First-principles data

1. a shorted capacitor of tetragonal (P4mm) BaTiO3 (001) between RuO2-ended SrRuO3(001) electrodes, 17 cation planes thick, ending in BaO, cubic perovskite SrRuO3 strained to fit the film, abrupt single-domain model, with Pb in place of all the outermost cations at its top interface, polarized toward the top interface, planes counted from the interface that the polarization points away from: r2SCAN+rVV10 (remark: not checked against measurements) mean cation Bader charge q_Bader in cation plane 13 1.56 e, mean cation Bader charge q_Bader in cation plane 14 2.30 e, mean cation Bader charge q_Bader in cation plane 15 1.56 e, mean cation Bader charge q_Bader in cation plane 16 2.30 e, mean cation Bader charge q_Bader in cation plane 17 1.45 e
2. (001)-oriented ferroelectric PbTiO3 film (P4mm) sandwiched between short-circuited rhodium-terminated RhAl(001) electrodes, 17 cation planes thick, ending in PbO, CsCl-type RhAl strained to fit the film, abrupt single-domain model, planes counted from the interface that the polarization points away from: r2SCAN+rVV10 (remark: not checked against measurements; the electrode is strained by up to 7.8%) mean cation Bader charge q_Bader in cation plane 13 1.43 e, mean cation Bader charge q_Bader in cation plane 14 2.29 e, mean cation Bader charge q_Bader in cation plane 15 1.43 e, mean cation Bader charge q_Bader in cation plane 16 2.29 e, mean cation Bader charge q_Bader in cation plane 17 1.06 e
3. a shorted capacitor of tetragonal (P4mm) PbTiO3 (001) between Pt(001) electrodes, 17 cation planes thick, ending in TiO2, fcc Pt strained to fit the film, abrupt single-domain model, with Sn in place of all the outermost cations at its top interface, polarized toward the top interface, planes counted from the interface that the polarization points away from: r2SCAN+rVV10 (remark: not checked against measurements) mean cation Bader charge q_Bader in cation plane 13 2.27 e, mean cation Bader charge q_Bader in cation plane 14 1.42 e, mean cation Bader charge q_Bader in cation plane 15 2.27 e, mean cation Bader charge q_Bader in cation plane 16 1.44 e, mean cation Bader charge q_Bader in cation plane 17 2.10 e
4. P4mm PbTiO3(001) ferroelectric capacitor with RuO2-terminated SrRuO3(001) top and bottom electrodes in short circuit, 17 cation planes thick, ending in PbO, at -2% biaxial strain, cubic perovskite SrRuO3 strained to fit the film, abrupt single-domain model, planes counted from the interface that the polarization points away from: r2SCAN+rVV10 (remark: not checked against measurements) mean cation Bader charge q_Bader in cation plane 13 1.43 e, mean cation Bader charge q_Bader in cation plane 14 2.28 e, mean cation Bader charge q_Bader in cation plane 15 1.43 e, mean cation Bader charge q_Bader in cation plane 16 2.27 e, mean cation Bader charge q_Bader in cation plane 17 1.41 e